{"compound": "Zn₃SeTe₂", "space_group": "C222", "method": "DFT (PBEsol)", "remark": "doubtful", "hole eff. mass (directional harmonic avg.) [m_e]": 0.264}
{"compound": "calcium selenite", "space_group": "P2₁/c", "method": "DFT (PBEsol)", "atomic volume [Å³ per atom]": 14.0}
{"compound": "Pb₈SSe₇", "space_group": "P6̄m2", "method": "vdW-DF", "remark": "doubtful: it includes the strain energy of another functional's geometry", "formation energy per atom [eV/atom]": -0.55}
{"compound": "Zn₂Hg₃S₅", "space_group": "I4̄m2", "system": "+1% uniaxial strain along [001], other dimensions held", "method": "DFT (PBEsol)", "energy difference ΔE with respect to the unstrained lattice [meV/atom]": 0.525, "σ (uniaxial, tension positive) [GPa]": 0.855}